crystal	space group	theory	result
Al<sub>3</sub>CuLa<sub>3</sub>Ge<sub>2</sub>	P-62m	GGA-PBEsol	theoretical density 5.97 g/cc; D(E<sub>F</sub>) 0.52 per eV per atom
BiSeCl	Pnma	r²SCAN+rVV10	theoretical density 6.63 g/cc; decomposition energy (negative if stable) 70 meV/atom; cohesion energy 2.94 eV atom⁻¹